Simulation summary

Crystal; Space group; Case; experimental value; Theory; Remark; Magnetic moment [μB/atom]
MnWO4 (manganese(II) tungstate); Cmmm, orthorhombic; ferromagnetically ordered; -; r2SCAN; -; 0.73
SnReS4; P3m1, trigonal; pressurized to 1 GPa; -; rev-vdW-DF2; -; 0.14
MnZnO2; P1; -; -; r2SCAN+rVV10; -; 0.00
FeAg3; Pm-3m, cubic; -; -; PBE; not the ground state; 0.74
TiCoAl2; I4/mmm; -; -; WC; -; 0.33
PdCo7; Fmmm, orthorhombic; -; -; vdW-DF-cx; -; 1.47
Fe2CO; R-3m, rhombohedral; ferromagnetically ordered; -; PBEsol; -; 0.96
V3S4Se2; P-3m1, trigonal; lattice parameters set to Sn3S4Se2 values; -; HSE06; -; 0.38
LaYRu6Sn4; P6/mmm; -; -; PBE; doubtful; 0.18
Fe (iron); I4/mmm, tetragonal; under uniaxial strain of -1.6% in the [100] direction; Fe (bct, I4/mmm): saturation moment per atom = 2.2 μB (40 K, 0.8 nm film on MgO(001), Au capped, polarised neutron reflection); r2SCAN; -; 0.00
Zr5VN6; C2/m; -; -; PBE; -; 0.13
PdCo3; P-6m2; -; -; PBEsol; -; 1.38
Hf4VSnS12; -; sheet; -; HSEsol; -; 0.06
palmierite-type strontium orthovanadate; -; -; -; PBE+U; -; 0.00
YCoO3; Pnma; -; -; PBE+U; -; 0.00
MnVSi2; P21, monoclinic; under uniaxial strain of -2.4% in the [010] direction; -; PBEsol; -; 0.19